First-principles data

## wurtzite AlN, calcium–hafnium defect pair (Ca_Al–Hf_Al), charge -1, spin 1/2, about C1 symmetry, nucleus: Al with 4 N at 1.84 to 1.93 Å, 3.07 Å from the atom with the most spin
DD-PBE0 on HSE06 geometries results
e²qQ/h of ²⁷Al: -3.86 MHz
atomic spin population (Voronoi partitioning): 0.117 electrons